First-principles data

PBEsol run on Sr3Sn2O7 (Cmcm, orthorhombic), substitutional Ge impurity at the O site (site 1 of 4), 1 in every 14 substituted finished: calculated gap between the highest occupied and lowest unoccupied levels = 0.118 eV
HSE06 run on NaBe4As3 (R-3m, rhombohedral), neutral vacancy on the Be sublattice (4-fold site), 32 atoms per supercell finished: calculated gap between the highest occupied and lowest unoccupied levels = 0.000 eV
PBEsol run on In5AlN5As (P3m1, trigonal), neutral vacancy on the In sublattice (site 4 of 5), 36 atoms per supercell (remark: doubtful: the moment doesn't fit the electron count, so bands are partly filled on this k-mesh) finished: calculated gap between the highest occupied and lowest unoccupied levels = 0.000 eV
LDA run on lead(II,IV) oxide (Pbam, orthorhombic), substitutional Fe impurity at the Pb site (site 2 of 2), 1 in every 12 substituted finished: calculated gap between the highest occupied and lowest unoccupied levels = 0.051 eV